| crystal | symmetry | case | method | result |
|---|---|---|---|---|
| AlN | P63mc | ordered alloy with Ca on 1 of 8 Al sites, wurtzite structure, neutral Al7CaN8 cell of symmetry Cm | RPBE | average cell edge a reduced to the host unit cell 3.227 Å; mean lattice constant b (of the host's cell) 3.212 Å; average c-axis length normalized to the host unit cell 5.174 Å; mean cell angle β (of the host's cell) 90.62 degrees; mean cell angle γ (of the host's cell) 119.84 degrees |
| GaN | P63mc | ordered alloy with Al on 1 of 8 Ga sites, wurtzite structure, neutral Ga7AlN8 cell of symmetry P3m1 | r²SCAN | average cell edge a reduced to the host unit cell 3.176 Å; average c-axis length normalized to the host unit cell 5.168 Å; volume change per Al atom relative to the pure host -2.1 Å^3 |